Crystal & Case & Method & Remark & Lowest of the three local vibrational mode (LVM) frequencies of Br in the frozen host [cm^-1] & Br vibrational frequency (host atoms fixed, middle of three modes) [cm^-1] & ω$_{max}$ of the three Br vibrational modes in the frozen-host approximation [cm^-1] \\
\hline
an extra Br atom in amorphous W2N & in one cell, at the most stable site, with nearby atoms W 2.59, W 2.59, N 2.84, N 2.90, N 2.95, N 2.96, W 2.97 Å away & r2SCAN meta-GGA & a most stable site has a host atom moved to another place, and a lower one may have been missed; a learned potential made the glass & 148 & 186 & 192 \\